A C atom (bonded to H, O and 2 C) of intact adsorbed AlMe2(OiPr) on β-phase Si₃N₄(0001) with F and NH densities of 6.0 and 6.0 per nm² (surface concentration Γ = 0.67 nm⁻²) was studied in HSE06 ΔSCF on r2SCAN+rVV10 geometries (remark: its lab check passed, but had no case like this; at best metastable, as a reacted form is lower), where its EB(C 1s) (adsorbate-free surface E_vac = 0, calibrated to one experimental line) equals 291.06 eV.

Within r2SCAN ΔSCF on r2SCAN+rVV10 geometries, a C atom (in C2H6N; bonded to 3 H and N; C-N 1.46 Å) of reacted Sn(NMe2)4 (split into C4H12N2Sn (on Al and N), C2H6N (on Al and N) and C2H6N (on Al)) on clean AlN(101̄0) surface (surface concentration Γ = 0.59 nm⁻²) (remark: its lab check passed, but had no case like this; other products may be lower) is found to have an EB(C 1s) (adsorbate-free surface E_vac = 0, calibrated to one experimental line) of 290.09 eV.

A C atom (bonded to 3 F and C; C-F 1.31 to 1.43 Å, C-C 1.54 Å) of intact adsorbed hexafluoroacetylacetone (enol) on bare monoclinic HfO2(001) (coverage 0.95 per nm²) was studied in r2SCAN ΔSCF on r2SCAN+rVV10 geometries (remark: its lab check passed, but had no case like this; the surface is metastable, as it has a lower form; at best metastable, as a reacted form is lower; a bond of the surface opens; less sure, as electrons probably drifted into a level that the hole pulls down), where its EB(C 1s) (adsorbate-free surface E_vac = 0, calibrated to one experimental line) equals 298.17 eV.

Within PBEsol ΔSCF on r2SCAN+rVV10 geometries, a C atom (in C12H28HfO4; bonded to 3 H and C; one of 8 alike) of reacted Hf(OiPr)4 (split into C9H21HfO3 (on O) and C3H7O (on Si)) on am-SiO₂ with a surface concentration of 4.1 Si-CH₃ moieties per nm² (surface concentration Γ = 0.34 nm⁻²) (remark: its lab check passed, but had no case like this; one small patch, and a learned potential made the glass; other products may be lower) is found to have an EB(C 1s) (adsorbate-free surface E_vac = 0, calibrated to one experimental line) of 289.93 eV.

Within HSE06 ΔSCF on r2SCAN+rVV10 geometries, a C atom (bonded to 3 H and O) of intact adsorbed MeOH on bare α-Al2O3(1-102) (coverage 0.82 per nm²) is found to have an EB(C 1s) (adsorbate-free surface E_vac = 0, calibrated to one experimental line) of 292.11 eV.

A C atom (in a molecule with no bond to the surface; bonded to 2 H, N and C) of intact adsorbed BuNH2 on silicon (100) surface (2×1) whose dimers each carry one hydrogen atom and one OH group, with all the groups on the same side of the row (surface concentration Γ = 0.85 nm⁻²) was studied in HSE06 ΔSCF on r2SCAN+rVV10 geometries (remark: the surface is metastable, as it has a lower form), where its EB(C 1s) (adsorbate-free surface E_vac = 0, calibrated to one experimental line) equals 290.46 eV.

Within HSE06 ΔSCF on r2SCAN+rVV10 geometries, a C atom (bonded to H, C and N; C-C 1.36 Å, C-N 1.38 Å) of intact adsorbed pyrrole on bare (100)-oriented germanium surface with asymmetric dimers in a primitive (2×2) pattern (surface concentration Γ = 0.78 nm⁻²) (remark: less sure, as electrons probably drifted into a level that the hole pulls down) is found to have an EB(C 1s) (adsorbate-free surface E_vac = 0, calibrated to one experimental line) of 290.42 eV.

A C atom (bonded to H and 2 C, and to Ga of the surface) of intact adsorbed Pt(MeCp)Me3 on bare GaAs(110) (coverage 0.74 per nm²) was studied in PBEsol ΔSCF on r2SCAN+rVV10 geometries (remark: its lab check passed, but had no case like this; partly dissociated, with a bond stretched by over 18%), where its EB(C 1s) (adsorbate-free surface E_vac = 0, calibrated to one experimental line) equals 289.03 eV.

A C atom (bonded to 3 H and C; one of 2 alike) of intact adsorbed ZnEt2 on hydroxylated MgO(111) substrate with 13.1 × 10¹⁴ bridging OH groups/cm² (surface concentration Γ = 1.09 nm⁻²) was studied in r2SCAN ΔSCF on r2SCAN+rVV10 geometries (remark: its lab check passed, but had no case like this), where its EB(C 1s) (adsorbate-free surface E_vac = 0, calibrated to one experimental line) equals 287.90 eV.

A C atom (in C2H6S; bonded to 3 H and C) of reacted EtSH (bonded to the surface, from which H2S came loose) on zb-ZnS(110) with one H₂S per outermost Zn, 1/3 dissociated into SH + H (surface concentration Γ = 0.82 nm⁻²) was studied in HSE06 ΔSCF on r2SCAN+rVV10 geometries (remark: its lab check passed, but had no case like this; the surface is metastable, as it has a lower form; other products may be lower), where its EB(C 1s) (adsorbate-free surface E_vac = 0, calibrated to one experimental line) equals 290.10 eV.

Within r2SCAN ΔSCF on r2SCAN+rVV10 geometries, a C atom (bonded to 2 H and 2 C; one of 2 alike) of intact adsorbed BuPO3H2 on Ru(0001) surface with a 1/4 ML p(2×2) oxygen adlayer in hcp hollow sites (surface concentration Γ = 0.57 nm⁻²) (remark: its lab check passed, but had no case like this) is found to have a binding energy of the C 1s photoemission line (zero at the Fermi level, calibrated using one measured line) of 284.38 eV.

A C atom (bonded to 3 H and C) of intact adsorbed EtSH on clean 4H-SiC (112̄0) (surface concentration Γ = 0.93 nm⁻²) was studied in PBEsol ΔSCF on r2SCAN+rVV10 geometries (remark: its lab check passed, but had no case like this; at best metastable, as a reacted form is lower), where its EB(C 1s) (adsorbate-free surface E_vac = 0, calibrated to one experimental line) equals 290.61 eV and its ΔEB(C 1s) relative to the substrate line equals 2.51 eV.

Within HSE06 ΔSCF on r2SCAN+rVV10 geometries, a C atom (bonded to 3 H and C; one of 2 alike) of intact adsorbed acetone on hydroxylated monoclinic ZrO₂(1̄11) surface (4.5 bridging OH/nm²) (surface concentration Γ = 0.75 nm⁻²) (remark: its lab check passed, but had no case like this; a bond of the surface opens) is found to have an EB(C 1s) (adsorbate-free surface E_vac = 0, calibrated to one experimental line) of 289.62 eV.

A C atom (in C2H7NSi; bonded to 3 H and N; one of 2 alike) of reacted SiH3(NMe2) (split into C2H7NSi (on Ir and O), H (on Ir) and OH (with O from the slab, with no bond to the surface)) on O-covered Ir(111) (0.25 ML, fcc sites, 2×2) (surface concentration Γ = 0.98 nm⁻²) was studied in r2SCAN ΔSCF on r2SCAN+rVV10 geometries (remark: its lab check passed, but had no case like this; other products may be lower), where its binding energy of the C 1s photoemission line (zero at the Fermi level, calibrated using one measured line) equals 284.88 eV.

A C atom (in C5H5Mg; bonded to H, 2 C and Mg; one of 5 alike) of the adsorbed product of the step O-H* + MgCp2 → O-Mg(C5H5)* + CpH on hydroxylated wurtzite ZnO(101̄0) (OH_t 3.0 nm⁻², OH_br 3.0 nm⁻², H₂O 3.0 nm⁻²) (surface concentration Γ = 0.75 nm⁻²) was studied in PBEsol ΔSCF on r2SCAN+rVV10 geometries (remark: its lab check passed, but had no case like this; the product may have lower forms), where its EB(C 1s) (adsorbate-free surface E_vac = 0, calibrated to one experimental line) equals 288.31 eV.

Within PBEsol ΔSCF on r2SCAN+rVV10 geometries, a C atom (bonded to 2 H, C and Zn; one of 2 alike) of intact adsorbed ZnEt2 on amorphous InGaZnO4 with 6.9 OH per nm² (coverage 0.43 per nm²) (remark: its lab check passed, but had no case like this; one small patch, and a learned potential made the glass; the surface is metastable, as it has a lower form) is found to have an EB(C 1s) (adsorbate-free surface E_vac = 0, calibrated to one experimental line) of 288.29 eV.

A C atom (bonded to H and 2 C; one of 4 alike) of intact adsorbed benzotriazole on surface-hydroxylated anatase TiO₂(001) (4.7 OH_t/nm²) (surface concentration Γ = 0.78 nm⁻²) was studied in HSE06 ΔSCF on r2SCAN+rVV10 geometries (remark: its lab check passed, but had no case like this; the real surface's full reconstruction is left out), where its EB(C 1s) (adsorbate-free surface E_vac = 0, calibrated to one experimental line) equals 290.62 eV.

A C atom (in C4H10AlO; bonded to 3 H and Al) of the adsorbed product of the step O-H* + AlMe2(OiPr) → O-AlMe(OiPr)* + CH4 on hydroxylated (0001) surface of hexagonal La₂O₃ with 10.0 OH groups per nm² (surface concentration Γ = 0.83 nm⁻²) was studied in HSE06 ΔSCF on r2SCAN+rVV10 geometries (remark: its lab check passed, but had no case like this; one of several forms of this termination; the surface is metastable, as it has a lower form; the product may have lower forms; a little less sure, as it converged slowly), where its EB(C 1s) (adsorbate-free surface E_vac = 0, calibrated to one experimental line) equals 287.70 eV.

Within RPBE ΔSCF on r2SCAN+rVV10 geometries, a C atom (in C14H20HfO; bonded to 3 H and Hf, and to 2 Mo of the surface) of reacted Hf(MeCp)2Me(OMe) (rearranged) on bare Mo(110) surface (surface concentration Γ = 0.65 nm⁻²) (remark: its lab check passed, but had no case like this; other products may be lower) is found to have a binding energy of the C 1s photoemission line (zero at the Fermi level, calibrated using one measured line) of 283.95 eV.

Within PBEsol ΔSCF on r2SCAN+rVV10 geometries, a C atom (bonded to 3 H and C) of intact adsorbed EtSH on bare Cu(100) surface (surface concentration Γ = 0.99 nm⁻²) (remark: its lab check passed, but had no case like this; the hole is probably overscreened in this small cell) is found to have a binding energy of the C 1s photoemission line (zero at the Fermi level, calibrated using one measured line) of 285.48 eV.

Within r2SCAN ΔSCF on r2SCAN+rVV10 geometries, a C atom (in C4H10Ga; bonded to 2 H, C and Ga; C-C 1.53 Å, C-Ga 1.97 Å) of the adsorbed product of the step O-H* + GaEt3 → O-GaEt2* + C2H6 on bixbyite-phase In₂O₃(111) after hydroxylation, with 3.4 OH/nm² in bridging positions (surface concentration Γ = 0.56 nm⁻²) (remark: its lab check passed, but had no case like this; the product may have lower forms) is found to have an EB(C 1s) (adsorbate-free surface E_vac = 0, calibrated to one experimental line) of 287.75 eV.

Within r2SCAN ΔSCF on r2SCAN+rVV10 geometries, a C atom (in C6H15O3Ti; bonded to 3 H and C; one of 4 alike) of the adsorbed product of the step O-Ti(OiPr)3* + H2O → O-Ti(OH)(OiPr)2* + iPrOH (earlier: Ti(OiPr)4 binds at O-H and loses OiPr as iPrOH) on a-Ta₂O₅ with OH coverage of 4.7 nm⁻² (surface concentration Γ = 0.79 nm⁻²) (remark: its lab check passed, but had no case like this; one small patch, and a learned potential made the glass; the surface is metastable, as it has a lower form; the product may have lower forms) is found to have an EB(C 1s) (adsorbate-free surface E_vac = 0, calibrated to one experimental line) of 289.17 eV.

A C atom (in C4H13N2Si; bonded to 3 H and N; one of 4 alike) of the adsorbed product of the step Si-H* + SiH(NMe2)3 → Si-SiH(NMe2)2* + HNMe2 on Si₀.₅Ge₀.₅(100)-(2×1) with the dangling bond of every dimer atom saturated by one H (surface concentration Γ = 0.82 nm⁻²) was studied in r2SCAN ΔSCF on r2SCAN+rVV10 geometries (remark: its lab check passed, but had no case like this; one random arrangement of the alloy; the product may have lower forms), where its EB(C 1s) (adsorbate-free surface E_vac = 0, calibrated to one experimental line) equals 290.41 eV.

Within RPBE ΔSCF on r2SCAN+rVV10 geometries, a C atom (in C14H17Ru; bonded to H, 2 C and Ru; one of 4 alike) of reacted Ru(EtCp)2 (split into C14H17Ru (on Ta) and H (on Ta)) on bare Ta(110) surface (surface concentration Γ = 0.81 nm⁻²) (remark: its lab check passed, but had no case like this; other products may be lower; a charge-transfer final state, so the main line may lie higher) is found to have a binding energy of the C 1s photoemission line (zero at the Fermi level, calibrated using one measured line) of 284.54 eV.

Within r2SCAN ΔSCF on r2SCAN+rVV10 geometries, a C atom (bonded to 3 H and C; one of 2 alike) of intact adsorbed HNEt2 on bare Rh(111) (coverage 1.01 per nm²) (remark: its lab check passed, but had no case like this) is found to have a binding energy of the C 1s photoemission line (zero at the Fermi level, calibrated using one measured line) of 284.68 eV.

Within RPBE ΔSCF on r2SCAN+rVV10 geometries, a C atom (in CO; bonded to O, and to 4 W of the surface) of the adsorbed product of the step CCTBA → CO* + C11H10Co2O5* (CCTBA dissociates at its Co-C bond) on bare W(110) surface (surface concentration Γ = 0.88 nm⁻²) (remark: its lab check passed, but had no case like this; the product may have lower forms) is found to have a binding energy of the C 1s photoemission line (zero at the Fermi level, calibrated using one measured line) of 284.71 eV.

A surface C atom (bonded to 3 C, and to N of the adsorbate; 0.1 Å above the adsorbate-free surface's top heavy atom) beside reacted Hf(NMe2)4 (split into C8H23HfN4 (on C) and H (on C)) on clean diamond C(100)(2×1), symmetric-dimer reconstruction (surface concentration Γ = 0.99 nm⁻²) was studied in HSE06 ΔSCF on r2SCAN+rVV10 geometries (remark: its lab check passed, but had no case like this; other products may be lower), where its EB(C 1s) (adsorbate-free surface E_vac = 0, calibrated to one experimental line) equals 291.23 eV and its ΔEB(C 1s) relative to the substrate line equals 0.23 eV.

Within RPBE ΔSCF on r2SCAN+rVV10 geometries, a C atom (bonded to 3 H and C) of intact adsorbed EtNH2 on clean RuAl(110) surface (surface concentration Γ = 1.00 nm⁻²) (remark: its lab check passed, but had no case like this) is found to have a binding energy of the C 1s photoemission line (zero at the Fermi level, calibrated using one measured line) of 284.92 eV.

A C atom (bonded to H, O and 2 C) of intact adsorbed iPrOH on bare Pt(111) surface (surface concentration Γ = 0.94 nm⁻²) was studied in PBEsol ΔSCF on r2SCAN+rVV10 geometries, where its binding energy of the C 1s photoemission line (zero at the Fermi level, calibrated using one measured line) equals 285.67 eV.

A C atom (in C5H16NSi, which has no bond to the surface; bonded to 3 H and Si; C-Si 1.85 Å; one of 2 alike) of reacted SiMe3(NMe2) (turned into C5H16NSi (with H from the slab, with no bond to the surface)) on GaN(0001), with OH on three in four of the top Ga atoms and H2O on the rest (coverage 0.95 per nm²) was studied in r2SCAN ΔSCF on r2SCAN+rVV10 geometries (remark: its lab check passed, but had no case like this; the slab has an unscreened polarization field; the surface is metastable, as it has a lower form; the slab's own field lowers the top's lines by roughly 0.2 eV against the substrate's; other products may be lower), where its EB(C 1s) (adsorbate-free surface E_vac = 0, calibrated to one experimental line) equals 290.00 eV.